With harmonic transition-state theory on optB88-vdW//rev-vdW-DF2, we obtain for cyclo[C(C(CH2)(CH3))CHCHC(CH3)(O)CHCH]* + O* → cyclo[C(C(CH)(CH3))CHCHC(CH3)(O)CHCH]* + OH* on Ru(10-11) (remark: the same calculation in rev-vdW-DF2 missed its lab check on barriers) a log10 of the backward rate constant in s⁻¹ (300 °C, per site at unit coverages) of 4.2.
Calculations on the reaction Cu(acac)2(g) + Si2H6(g) → Cu(s) + 2 SiH3OC(CH3)(CHC(CH3)(O))(g) (acac: acetylacetonate) with ωB97M-V with measured sublimation enthalpies (remark: this method missed its lab check) yield a reaction enthalpy at 298 K of -1.63 eV.
With HSE, we obtain for gallium substituting for aluminum near the interface of amorphous Al2O3 on amorphous InGaZn4O7 (1.8 Å into the amorphous Al2O3 from interface 2, at a site bonded to 5 O) (remark: one site in one model; the glass itself may hold the carrier; involves a charge at which the stack's own anions bond to each other; not converged with the cell's size; this method missed its lab check; includes rebonding) a mass-weighted displacement ΔQ between the charge states (+2/0) of 10.7 amu^½ Å.
With rev-vdW-DF2, we obtain for Ta_5/TiO2(110) (rutile, clean surface) (lowest form found, unreacted with the surface) (remark: the same calculation in r2SCAN+rVV10 missed its lab check; rests on an intact structure that is metastable against reacting with the surface; depends on the slab's thickness) an energy per atom relative to the bulk metal of 1.42 eV, a binding energy per atom against free atoms (positive if bound) of 6.84 eV and an energy to split into adsorbed clusters of 3 and 2 atoms of 2.26 eV.
With r²SCAN, we obtain for an Al–O defect pair (Al(Ga)–O(i)) in InGaZnO4 (IGZO) (space group P2/m, No. 10) (Ga and Zn ordered in rows, charge -2, C1 symmetry, atom: the defect's Al, with 5 O as neighbours) (remark: the structure may be metastable in r2SCAN) a single-atom (Einstein) wavenumber (stiffest axis, with all other atoms held) of 558 cm-1, a single-atom (Einstein) wavenumber (middle axis, with all other atoms held) of 507 cm-1 and a single-atom (Einstein) wavenumber (softest axis, with all other atoms held) of 369 cm-1.
With rev-vdW-DF2//r2SCAN+rVV10, we obtain for the ligand transfer Cl* + Htfac → tfac* + HCl (tfac = trifluoroacetylacetonate), which hands tfac to a top Mg atom (originally bonded to 5 Cl) on (10-14) MgCl2 (1.56 nm² cell) (remark: r2SCAN+rVV10 missed its lab check on barriers; a higher saddle may lie on the way; a lower path may exist; the saddle may be that of another motion) an activation barrier (from the adsorbed state) of 1.18 eV, a transition-state energy (relative to the separated reactants) of 0.28 eV and a reverse barrier (from the adsorbed products) of 0.11 eV.
Calculations on a B–F defect pair (B(Ge)–F(i)) in diamond-cubic germanium (at the measured lattice, charge 0, Cs symmetry, local vibrational mode: the 2nd highest of 4, an asymmetric Ge-B-Ge stretch) with r²SCAN yield a share of the mode's kinetic energy (on the defect's B) of 0.93, a share of the mode's kinetic energy (on a Ge 2.13 Å from the defect's B, the higher in share of 2 such) of 0.03, a share of the mode's kinetic energy (on a Ge 2.13 Å from the defect's B, the lower in share of 2 such) of 0.03 and an angle of the motion from a ⟨110⟩ direction (for the defect's B) of 3 degrees.
Calculations on the COOH* fragmentation step giving CO* + OH* on a HfN(100) slab with an Hf/N mixed termination with r2SCAN+rVV10//rev-vdW-DF2 (remark: not checked against measurements) yield a reaction energy (each species adsorbed separately) of -0.70 eV.